DFT results

Within hybrid DFT (HSE06), Be2SnPbPAs3 (P1) is found to have a mean separation ⟨d⟩ between lead and its 4 closest neighbors of 2.664 Å.
Within hybrid DFT (HSE06), SnPbGe2Si8 (P1) is found to have a mean separation ⟨d⟩ between lead and its 4 closest neighbors of 2.638 Å.
PbC2N2S2 (C2/c) was studied in DFT (r2SCAN), where its mean separation ⟨d⟩ between lead and its 4 closest neighbors equals 2.687 Å.